Relaxed structures from a DFT study of an In vacancy near the interface of Al2O3 on In0.5Ga0.5As(110)

They can include metastable forms and reference structures, such as a clean host or a free molecule. Learned potentials proposed many of the starting structures, and made any amorphous part.

A periodic cell (Al60As54Ga30H4In23O90, charge -1), relaxed in r2SCAN:
261
Lattice="11.849 0 0 0 12.4576 0 0.4713 -0.3127 30.4117" pbc="T T T"
As 7.214 8.627 0.021
As 1.625 8.331 0.212
As 7.879 0.142 0.439
As 1.653 4.253 0.382
As 7.622 4.451 0.409
Ga 8.616 6.763 0.503
As 1.757 0.18 0.601
Ga 8.855 10.348 0.57
Ga 2.809 10.377 0.883
Ga 2.951 2.296 1.112
Ga 2.788 6.356 1.065
H 8.908 0.784 1.358
Ga 9.654 3.85 1.696
In 6.189 0.016 2.429
As 10.153 6.22 2.352
In 6.098 8.44 2.394
In 0.167 8.194 2.468
As 10.377 10.279 2.531
In 11.82 0.034 2.571
In 6.071 4.28 2.575
As 4.472 10.48 2.632
As 4.514 6.365 2.728
As 4.624 2.121 2.785
As 10.886 2.418 3.095
As 1.629 4.229 4.284
As 7.659 0.024 4.613
As 1.691 0.057 4.608
Ga 8.966 6.278 4.59
As 1.725 8.284 4.598
As 7.614 8.357 4.557
Ga 9.021 10.401 4.63
Ga 9.051 2.09 4.699
Ga 3.003 2.225 4.736
As 7.647 4.176 4.662
Ga 3.023 10.428 4.674
Ga 3.06 6.159 4.774
In 0.194 4.169 6.49
As 10.374 6.221 6.638
In 0.106 0.045 6.698
In 6.039 0.029 6.687
In 6.022 4.167 6.738
In 6.046 8.342 6.674
In 11.939 8.318 6.655
As 4.431 10.406 6.701
As 10.37 10.41 6.694
As 4.42 2.094 6.761
As 10.377 2.129 6.777
As 4.465 6.265 6.775
As 1.663 4.171 8.71
Ga 9.018 6.23 8.74
As 1.68 8.318 8.742
As 7.657 8.315 8.746
As 1.692 0.015 8.783
As 7.62 0.023 8.786
Ga 3.042 2.107 8.825
Ga 9.009 2.089 8.819
As 7.641 4.158 8.797
Ga 3.042 6.236 8.788
Ga 3.051 10.394 8.762
Ga 8.993 10.409 8.757
In 11.956 4.147 10.836
As 4.434 6.226 10.815
As 10.348 6.224 10.848
In 6.041 8.289 10.825
In 11.939 8.319 10.834
As 4.458 10.373 10.783
As 10.322 10.391 10.835
In 6.014 0.02 10.874
In 11.946 0.001 10.866
As 4.407 2.081 10.895
As 10.341 2.08 10.89
In 6.019 4.147 10.864
As 1.739 -0.045 12.916
Ga 8.933 2.066 12.932
As 1.744 4.145 12.908
Ga 3.087 6.23 12.868
Ga 8.945 6.206 12.916
As 1.73 8.309 12.875
Ga 3.145 10.367 12.867
Ga 8.871 10.4 12.852
As 7.531 0.025 13.003
Ga 3.086 2.049 13.009
As 7.555 4.145 12.983
As 7.57 8.271 12.95
In 11.828 -0.085 14.852
As 10.442 2.087 14.876
As 10.378 6.202 14.943
In 11.901 8.335 14.891
As 10.242 10.322 14.851
As 4.517 10.417 14.917
In 12.009 4.147 14.986
As 4.321 6.213 14.995
In 5.925 4.128 15.084
In 5.975 8.26 15.071
As 4.402 2.018 15.156
In 6.201 0.018 15.339
Ga 2.539 6.441 16.72
Ga 2.904 10.252 16.745
As 1.545 -0.117 16.931
As 7.869 3.943 16.889
Ga 8.928 10.323 16.942
Ga 2.746 2.002 17.026
Ga 8.992 6.122 16.986
Ga 9.449 1.88 17.116
As 1.26 8.438 17.133
As 7.563 8.172 17.196
As 1.422 4.223 17.297
As 7.825 0.042 17.441
H 3.79 10.255 18.054
H 7.148 3.992 18.213
O 3.554 6.622 18.326
O 10.611 2.716 18.405
O 10.283 9.961 18.355
O 9.963 5.538 18.798
O 3.358 1.457 18.86
Al 11.228 4.302 18.93
O 10.425 0.375 19.118
O 5.047 4.068 19.101
Al 11.047 11.296 19.202
Al 2.091 0.108 19.298
Al 3.853 5.278 19.401
O 5.209 8.989 19.514
O 5.892 11.766 19.529
Al 3.88 7.847 19.557
Al 7.051 8.522 19.681
O 0.835 11.109 19.728
O 8.753 7.678 19.811
Al 9.757 9.093 19.813
Al 4.094 2.646 19.943
Al 11.048 1.755 19.982
O 8.029 9.964 19.987
O 1.047 1.334 20.225
O 2.855 4.048 20.194
Al 9.033 6.045 20.227
Al 4.854 10.62 20.174
O 5.989 2.26 20.336
O 3.193 11.295 20.297
Al 6.298 3.984 20.378
O 2.344 8.397 20.355
O 7.398 5.37 20.506
O 0.879 5.771 20.461
O 4.572 6.511 20.495
Al 6.309 0.57 20.556
O 11.025 3.601 20.626
Al 1.929 10.12 20.634
O 11.256 8.462 20.764
O 10.214 10.704 20.866
Al 0.86 7.42 20.962
O 7.99 0.403 21.128
Al 8.48 11.168 21.138
O 6.778 7.931 21.431
Al 1.764 4.622 21.456
O 3.63 2.075 21.627
Al 5.977 6.318 21.587
O 10.435 1.225 21.705
Al 1.915 1.76 21.703
O 9.921 5.945 21.814
O 5.491 4.498 21.875
O 5.179 10.136 21.921
O 5.327 0.32 21.985
Al 11.234 9.879 22.096
Al 10.369 4.208 22.161
O 1.177 9.852 22.203
Al 8.651 1.492 22.36
O 1.232 3.19 22.425
O 8.897 3.294 22.606
Al 6.599 9.277 22.589
O 2.701 5.393 22.742
O 7.899 10.526 22.672
O 1.384 0.473 22.789
O 0.63 7.091 22.77
Al 11.44 0.431 22.923
Al 5.019 1.89 22.886
Al 10.685 7.145 22.996
Al 4.775 11.493 23.03
O 6.824 2.082 23.204
O 5.234 6.549 23.158
Al 4.413 4.952 23.347
O 10.412 8.86 23.289
O 11.071 11.252 23.361
O 11.302 4.378 23.642
O 3.145 11.047 23.595
Al 2.018 9.706 23.791
O 8.923 0.497 23.87
Al 2.02 6.592 23.919
O 2.937 8.185 23.909
O 4.458 3.304 24.024
Al 7.662 3.416 23.995
O 4.264 0.746 24.204
O 11.305 1.606 24.235
Al 0.654 2.949 24.188
O 6.2 8.651 24.188
O 6.092 11.448 24.205
Al 2.447 0.254 24.274
Al 7.86 11.523 24.328
Al 4.578 7.601 24.39
O 10.149 6.59 24.579
O 6.823 4.689 24.73
Al 10.742 10.081 24.689
O 2.131 2.044 24.795
O 3.675 5.951 24.907
O 0.657 9.535 24.933
Al 9.788 1.488 25.078
O 8.946 10.316 25.099
Al 11.295 5.236 25.211
O 8.805 2.94 25.32
Al 3.718 2.539 25.44
O 0.965 6.281 25.395
Al 5.539 0.099 25.516
O 1.915 11.958 25.721
O 12.145 3.712 25.797
Al 6.588 8.374 25.891
O 7.324 0.062 25.997
O 7.553 6.885 26.113
Al 9.307 6.906 26.1
O 4.892 8.004 26.141
Al 6.811 5.222 26.374
O 4.865 1.552 26.467
O 4.699 11.249 26.451
O 3.04 3.833 26.622
Al 3.816 5.463 26.603
O 10.89 10.39 26.591
O 10.234 5.526 26.718
Al 0.795 9.771 26.744
O 10.085 1.417 26.785
O 2.583 9.558 26.844
Al 8.928 10.004 26.846
Al 2.979 11.329 26.909
O 7.098 9.682 26.957
Al 8.91 2.944 27.141
Al 1.212 6.667 27.137
Al 1.381 3.572 27.17
O 5.358 5.334 27.234
O 9.503 8.296 27.167
O 2.926 6.798 27.443
O 7.678 4.19 27.542
Al 3.764 8.409 27.46
O 12.177 8.12 27.559
Al 7.746 0.156 27.745
Al 5.702 10.521 27.758
O 9.035 11.412 27.922
O 1.022 2.045 28.006
O 0.745 5.123 27.956
O 0.926 11.102 28.043
Al 11.114 1.815 28.142
O 3.176 0.175 28.172
Al 4.794 1.004 28.189
O 7.914 1.843 28.153
O 10.318 3.402 28.34
Al 10.833 5.099 28.332
Al 10.882 11.216 28.321
O 6.114 12.145 28.398
Al 10.674 8.165 28.552
O 4.681 9.391 28.556
Al 1.399 0.267 28.74
Al 6.865 3.123 28.856
O 11.317 0.348 29.035
O 5.325 2.365 29.125
O 10.436 6.538 29.279
H 2.838 3.949 29.441
O 10.581 9.737 29.351

A periodic cell (Al60As54Ga30H4In23O90, charge -2, net moment 1 μB), relaxed in r2SCAN:
261
Lattice="11.849 0 0 0 12.4576 0 0.4713 -0.3127 30.4117" pbc="T T T"
As 7.338 8.476 0.119
As 1.581 8.391 0.233
As 7.567 4.366 0.39
As 1.746 0.244 0.621
H 0.806 4.316 0.563
Ga 8.94 10.25 0.609
As 7.961 0.136 0.687
Ga 9.216 2.494 0.746
Ga 8.811 6.618 0.688
Ga 2.739 10.422 0.928
Ga 3.012 2.347 0.995
Ga 2.825 6.427 0.994
H 8.815 0.231 1.931
As 10.447 6.035 2.417
In 6.105 8.436 2.436
In 6.047 0.069 2.525
In 0.06 8.22 2.495
In 11.809 0.265 2.629
In 6.104 4.302 2.558
As 10.459 10.42 2.555
As 4.442 10.464 2.638
As 10.639 2.596 2.741
As 4.498 6.37 2.717
As 4.567 2.206 2.787
As 1.593 4.238 4.281
Ga 9.086 6.312 4.482
As 1.707 0.101 4.623
As 7.649 0.087 4.621
Ga 9.059 2.174 4.574
As 7.672 4.256 4.641
As 1.705 8.335 4.579
As 7.665 8.376 4.557
Ga 9.014 10.457 4.593
Ga 3.011 6.2 4.74
Ga 3.014 10.45 4.69
Ga 2.989 2.268 4.761
In 0.184 4.212 6.492
As 10.373 6.263 6.636
In 6.057 8.36 6.642
In 11.942 8.353 6.643
In 0.102 0.085 6.691
In 6.047 0.068 6.699
As 10.369 2.165 6.702
In 6.046 4.219 6.696
As 4.45 6.293 6.741
As 4.448 10.438 6.702
As 10.366 10.45 6.678
As 4.441 2.142 6.768
As 1.67 4.201 8.709
Ga 9.026 6.263 8.726
As 7.655 8.343 8.738
As 1.685 8.352 8.738
Ga 8.998 10.437 8.739
As 1.702 0.047 8.776
As 7.636 0.058 8.791
Ga 3.054 2.142 8.818
Ga 9.023 2.128 8.764
As 7.645 4.194 8.781
Ga 3.049 6.269 8.767
Ga 3.063 10.423 8.753
In 6.03 4.173 10.847
In 11.965 4.174 10.828
As 4.439 6.252 10.807
As 10.354 6.251 10.848
In 6.048 8.314 10.815
In 11.948 8.344 10.827
As 4.466 10.402 10.785
As 10.328 10.416 10.83
In 6.026 0.048 10.87
In 11.953 0.028 10.853
As 4.416 2.107 10.9
As 10.347 2.108 10.86
Ga 8.882 10.418 12.848
As 1.741 -0.024 12.916
Ga 8.946 2.089 12.909
As 1.75 4.166 12.91
Ga 8.958 6.229 12.914
Ga 3.095 6.25 12.862
As 1.737 8.331 12.877
As 7.576 8.29 12.948
Ga 3.152 10.39 12.862
As 7.544 0.047 13.004
Ga 3.094 2.068 13.008
As 7.565 4.167 12.975
In 11.831 -0.069 14.851
As 10.444 2.105 14.871
In 11.917 8.355 14.9
As 10.246 10.335 14.859
As 4.528 10.436 14.914
In 12.016 4.161 14.987
As 4.327 6.226 14.996
As 10.388 6.221 14.952
In 5.932 4.14 15.07
In 5.983 8.275 15.066
As 4.407 2.03 15.164
In 6.215 0.036 15.336
Ga 2.547 6.442 16.725
Ga 2.926 10.276 16.749
As 1.541 -0.111 16.939
As 7.867 3.956 16.891
Ga 2.748 2.003 17.035
Ga 8.996 6.131 16.988
Ga 8.93 10.33 16.95
Ga 9.45 1.899 17.113
As 1.287 8.454 17.141
As 7.561 8.18 17.203
As 1.422 4.225 17.305
As 7.833 0.056 17.449
H 3.822 10.305 18.05
H 7.139 4.004 18.212
O 3.547 6.606 18.342
O 10.613 2.709 18.419
O 10.277 9.954 18.37
O 9.961 5.528 18.814
O 3.354 1.446 18.871
Al 11.229 4.296 18.949
O 10.42 0.365 19.147
O 5.035 4.054 19.118
Al 11.038 11.285 19.227
Al 2.084 0.1 19.308
Al 3.838 5.26 19.418
O 5.197 8.973 19.518
O 5.897 11.752 19.536
Al 3.869 7.83 19.576
Al 7.041 8.507 19.692
O 0.83 11.1 19.742
O 8.741 7.661 19.824
Al 9.747 9.077 19.822
Al 11.045 1.747 20.002
Al 4.085 2.63 19.962
O 8.021 9.948 20.001
O 1.043 1.328 20.238
O 2.843 4.03 20.213
Al 9.024 6.028 20.24
Al 4.848 10.609 20.173
O 5.983 2.245 20.347
O 3.187 11.282 20.305
Al 6.287 3.969 20.393
O 2.334 8.385 20.37
O 7.387 5.354 20.518
O 0.871 5.754 20.469
O 4.559 6.494 20.513
Al 6.311 0.556 20.565
O 11.02 3.588 20.645
Al 1.921 10.111 20.654
O 11.245 8.445 20.771
O 10.205 10.689 20.88
Al 0.849 7.405 20.974
O 7.989 0.388 21.148
Al 8.471 11.15 21.154
O 6.763 7.914 21.443
Al 1.749 4.604 21.474
O 3.618 2.053 21.642
Al 5.962 6.301 21.605
O 10.434 1.216 21.734
Al 1.9 1.746 21.725
O 9.912 5.923 21.824
O 5.477 4.48 21.889
O 5.173 10.123 21.918
O 5.326 0.302 21.988
Al 11.221 9.862 22.111
Al 10.358 4.186 22.184
O 1.16 9.832 22.217
Al 8.652 1.47 22.388
O 1.22 3.174 22.452
O 8.882 3.274 22.618
Al 6.582 9.263 22.601
O 7.888 10.508 22.685
O 1.366 0.45 22.796
O 2.688 5.378 22.752
O 0.615 7.071 22.777
Al 5.01 1.866 22.902
Al 11.426 0.414 22.958
Al 10.671 7.128 23.004
Al 4.762 11.477 23.032
O 6.814 2.054 23.225
O 5.217 6.529 23.175
O 10.387 8.842 23.293
Al 4.398 4.93 23.366
O 11.055 11.231 23.378
O 3.132 11.019 23.578
O 11.281 4.348 23.67
Al 1.999 9.689 23.812
O 8.925 0.475 23.899
Al 2.003 6.572 23.934
O 2.918 8.165 23.918
O 4.441 3.278 24.04
Al 7.657 3.387 24.015
O 4.255 0.702 24.194
Al 0.646 2.926 24.231
O 6.178 8.633 24.195
O 6.074 11.412 24.214
Al 2.438 0.225 24.273
O 11.3 1.576 24.283
Al 7.843 11.506 24.339
Al 4.556 7.58 24.405
O 10.13 6.573 24.578
O 6.813 4.674 24.718
Al 10.718 10.06 24.702
O 2.127 2.004 24.799
O 3.653 5.926 24.92
O 0.626 9.501 24.938
Al 9.788 1.451 25.141
O 8.925 10.3 25.119
Al 11.285 5.216 25.235
O 8.794 2.902 25.338
O 0.946 6.275 25.402
Al 5.505 0.071 25.516
Al 3.689 2.534 25.465
O 1.894 11.904 25.697
O 12.16 3.705 25.828
Al 6.564 8.36 25.9
O 7.299 0.049 25.984
O 7.53 6.872 26.109
Al 9.284 6.902 26.094
O 4.872 7.981 26.149
Al 6.785 5.207 26.362
O 4.846 1.532 26.462
O 4.664 11.24 26.472
O 3.004 3.804 26.631
Al 3.778 5.432 26.622
O 10.87 10.381 26.604
O 10.214 5.541 26.718
Al 0.781 9.738 26.746
O 2.57 9.517 26.826
O 10.038 1.38 26.862
Al 8.896 9.989 26.87
Al 2.925 11.302 26.932
O 7.071 9.669 26.963
Al 8.868 2.918 27.161
O 5.332 5.313 27.224
Al 1.188 6.653 27.151
O 9.479 8.285 27.174
Al 1.355 3.552 27.262
O 7.627 4.156 27.514
O 2.902 6.776 27.453
Al 3.745 8.383 27.474
O 12.15 8.105 27.557
Al 7.725 0.152 27.714
Al 5.678 10.508 27.769
O 0.7 5.128 27.97
O 0.955 11.073 28.026
O 8.993 11.392 27.963
O 0.932 2.022 28.068
O 3.141 0.174 28.16
Al 4.764 0.979 28.185
O 7.862 1.823 28.194
Al 11.013 1.799 28.31
O 10.262 3.432 28.288
Al 10.793 5.104 28.331
Al 10.875 11.174 28.317
O 6.11 12.13 28.407
Al 10.653 8.132 28.563
O 4.672 9.365 28.557
Al 1.368 0.258 28.755
Al 6.799 3.144 28.867
O 11.317 0.256 29.054
O 5.273 2.334 29.134
O 10.446 6.522 29.301
O 10.581 9.709 29.353
As 2.623 4.008 30.255

A periodic cell (Al60As54Ga30H4In23O90, charge -2, net moment 1 μB), relaxed in r2SCAN:
261
Lattice="11.849 0 0 0 12.4576 0 0.4713 -0.3127 30.4117" pbc="T T T"
As 7.313 8.437 0.093
As 1.565 8.42 0.242
As 7.515 4.457 0.358
H 0.764 4.35 0.507
Ga 8.914 10.204 0.571
As 7.92 0.101 0.655
As 1.687 0.247 0.655
Ga 8.82 6.632 0.688
Ga 2.793 6.447 1
Ga 2.727 10.441 0.972
Ga 2.907 2.353 1.078
Ga 8.498 2.472 1.461
H 8.838 0.047 1.863
As 10.435 6.038 2.428
In 6.09 8.465 2.421
In 6.073 0.142 2.542
In 6.034 4.344 2.549
In 0.045 8.228 2.506
In 11.704 0.265 2.63
As 10.409 10.398 2.556
As 10.579 2.626 2.734
As 4.454 6.419 2.732
As 4.454 10.517 2.654
As 4.521 2.231 2.808
As 1.564 4.245 4.297
Ga 9.057 6.321 4.486
As 1.655 0.112 4.608
As 7.649 0.103 4.65
Ga 9.058 2.199 4.628
As 7.635 4.269 4.632
As 1.684 8.352 4.591
As 7.633 8.381 4.556
Ga 8.986 10.458 4.606
Ga 2.993 10.472 4.686
Ga 2.949 2.27 4.778
Ga 2.974 6.214 4.755
In 0.161 4.228 6.508
As 10.347 6.274 6.642
In 6.027 8.369 6.642
In 6.028 0.076 6.708
In 11.932 0.084 6.696
As 10.362 2.175 6.74
In 6.018 4.227 6.695
As 4.424 6.301 6.749
In 11.92 8.362 6.653
As 4.422 10.45 6.706
As 10.342 10.453 6.69
As 4.416 2.146 6.776
As 1.653 4.208 8.72
Ga 9.002 6.27 8.73
As 7.63 8.349 8.739
As 1.667 8.357 8.746
Ga 8.976 10.44 8.749
As 1.683 0.051 8.782
As 7.615 0.061 8.803
Ga 3.035 2.146 8.826
Ga 8.999 2.133 8.784
As 7.622 4.198 8.781
Ga 3.03 6.275 8.777
Ga 3.044 10.428 8.76
In 11.946 4.179 10.835
As 4.424 6.255 10.813
In 6.031 8.318 10.819
In 11.93 8.347 10.833
As 4.449 10.404 10.792
As 10.31 10.418 10.836
In 6.008 0.05 10.88
In 11.935 0.03 10.857
As 4.399 2.109 10.905
As 10.33 2.111 10.873
In 6.013 4.176 10.851
As 10.335 6.254 10.851
As 1.729 -0.024 12.917
Ga 8.93 2.088 12.918
As 1.737 4.167 12.914
Ga 8.941 6.228 12.917
Ga 3.081 6.252 12.865
As 1.724 8.332 12.881
Ga 3.139 10.39 12.87
Ga 8.867 10.419 12.854
As 7.528 0.047 13.013
Ga 3.081 2.069 13.011
As 7.549 4.166 12.979
As 7.562 8.291 12.953
In 11.822 -0.072 14.852
As 10.438 2.103 14.872
In 11.903 8.35 14.901
As 10.236 10.333 14.86
As 4.515 10.433 14.924
In 12.007 4.16 14.99
As 4.317 6.225 14.998
As 10.377 6.217 14.951
In 5.922 4.139 15.078
In 5.972 8.273 15.072
As 4.397 2.028 15.165
In 6.204 0.033 15.346
Ga 2.539 6.442 16.725
Ga 2.908 10.264 16.754
As 1.533 -0.116 16.942
As 7.864 3.952 16.893
Ga 2.743 1.998 17.032
Ga 8.994 6.127 16.99
Ga 8.927 10.328 16.952
Ga 9.443 1.893 17.109
As 1.268 8.444 17.144
As 7.561 8.175 17.203
As 1.419 4.222 17.306
As 7.83 0.053 17.452
H 3.795 10.28 18.063
H 7.148 3.997 18.221
O 3.549 6.609 18.336
O 10.608 2.704 18.417
O 10.283 9.949 18.365
O 9.965 5.526 18.813
O 3.358 1.444 18.866
Al 11.229 4.29 18.94
O 10.429 0.359 19.136
O 5.042 4.055 19.108
Al 11.05 11.281 19.214
Al 2.091 0.096 19.306
Al 3.844 5.261 19.41
O 5.205 8.973 19.516
O 5.889 11.749 19.52
Al 3.877 7.83 19.569
Al 7.049 8.507 19.687
O 0.838 11.095 19.742
O 8.753 7.662 19.825
Al 9.758 9.076 19.82
Al 11.051 1.742 19.991
Al 4.093 2.63 19.952
O 8.028 9.949 19.993
O 1.049 1.324 20.234
O 2.853 4.029 20.207
Al 9.036 6.029 20.243
Al 4.852 10.606 20.173
O 5.99 2.245 20.335
O 3.193 11.284 20.31
Al 6.296 3.97 20.382
O 2.345 8.385 20.37
Al 6.315 0.553 20.545
O 7.397 5.355 20.516
O 0.889 5.758 20.475
O 4.568 6.493 20.503
O 11.033 3.587 20.638
Al 1.93 10.109 20.653
O 11.256 8.444 20.773
O 10.214 10.684 20.876
Al 0.862 7.406 20.978
O 7.994 0.384 21.126
Al 8.481 11.149 21.145
O 6.772 7.915 21.437
Al 1.765 4.604 21.471
O 3.63 2.052 21.632
Al 5.973 6.301 21.595
O 10.438 1.211 21.716
Al 1.913 1.744 21.717
O 9.926 5.924 21.829
O 5.489 4.48 21.88
O 5.181 10.121 21.917
O 5.338 0.299 21.976
Al 11.23 9.858 22.109
Al 10.377 4.186 22.178
O 1.171 9.828 22.217
Al 8.65 1.473 22.361
O 1.232 3.172 22.443
O 8.899 3.275 22.608
Al 6.593 9.261 22.596
O 7.902 10.503 22.677
O 1.381 0.447 22.791
O 2.704 5.371 22.756
O 0.632 7.07 22.784
Al 11.439 0.411 22.934
Al 5.022 1.865 22.886
Al 10.689 7.123 23.015
Al 4.773 11.479 23.027
O 6.828 2.061 23.2
O 5.229 6.532 23.164
O 10.409 8.838 23.302
Al 4.419 4.93 23.361
O 11.068 11.231 23.372
O 3.144 11.018 23.586
O 11.298 4.344 23.669
Al 2.013 9.684 23.807
O 8.924 0.474 23.866
Al 2.022 6.567 23.935
O 2.933 8.163 23.921
O 4.46 3.274 24.028
Al 7.663 3.395 23.995
O 4.271 0.701 24.183
Al 0.661 2.923 24.219
O 6.197 8.631 24.193
O 6.09 11.414 24.203
Al 2.451 0.225 24.273
O 11.308 1.58 24.253
Al 7.858 11.501 24.329
Al 4.575 7.581 24.401
O 10.157 6.564 24.593
O 6.815 4.675 24.706
Al 10.738 10.065 24.704
O 2.143 2.007 24.788
O 3.678 5.929 24.917
O 0.651 9.518 24.948
Al 9.782 1.464 25.081
O 8.944 10.304 25.112
Al 11.303 5.203 25.239
O 8.799 2.912 25.321
O 0.967 6.259 25.406
Al 5.527 0.069 25.509
Al 3.71 2.528 25.451
O 1.925 11.923 25.717
O 12.175 3.687 25.829
Al 6.585 8.357 25.899
O 7.318 0.055 25.975
O 7.55 6.866 26.103
Al 9.304 6.88 26.108
O 4.889 7.984 26.147
Al 6.808 5.204 26.354
O 4.849 1.517 26.456
O 4.702 11.228 26.462
O 3.039 3.813 26.612
Al 3.811 5.44 26.618
O 10.88 10.38 26.604
O 10.217 5.493 26.724
O 10.054 1.372 26.79
Al 0.791 9.752 26.762
O 2.582 9.536 26.86
Al 8.93 9.985 26.865
Al 2.977 11.305 26.923
O 7.102 9.664 26.96
Al 8.893 2.912 27.152
Al 1.402 3.561 27.243
O 5.361 5.311 27.225
Al 1.209 6.649 27.152
O 9.504 8.271 27.17
O 7.665 4.158 27.501
O 2.924 6.779 27.451
Al 3.766 8.387 27.478
O 12.174 8.103 27.551
Al 7.742 0.152 27.709
Al 5.712 10.501 27.77
O 1.007 2.001 28.005
O 0.72 5.116 27.961
O 9.012 11.397 27.952
Al 11.102 1.781 28.137
O 0.922 11.089 28.051
O 3.174 0.14 28.186
Al 4.784 0.975 28.186
O 7.895 1.824 28.184
O 10.309 3.368 28.329
Al 10.812 5.069 28.343
Al 10.876 11.195 28.338
O 6.132 12.128 28.4
Al 10.678 8.121 28.558
O 4.707 9.358 28.554
Al 1.396 0.248 28.769
Al 6.818 3.149 28.847
O 11.295 0.324 29.045
O 5.299 2.343 29.1
O 10.474 6.507 29.289
O 10.592 9.699 29.338
As 2.613 4.013 30.265
